Simulation summary

- hexagonal gallium nitride, complex of a Mn dopant on a Ga site and a Si dopant on a Ga site, charge +1, spin 2, about Cs symmetry, nucleus: Mn with 4 N at 1.94 to 2.09 Å, part of the defect and with the most spin: HSE (remark: transition-metal guests' couplings missed their lab check; the orbital term is left out, and may be large) lowest-magnitude ⁵⁵Mn principal HFCC Aii -50.6 MHz, ⁵⁵Mn principal HFCC Aii (intermediate in magnitude) -105 MHz, ⁵⁵Mn hyperfine matrix eigenvalue with the largest absolute value -123 MHz, contact hyperfine coupling of manganese-55 arising from core spin polarization -237 MHz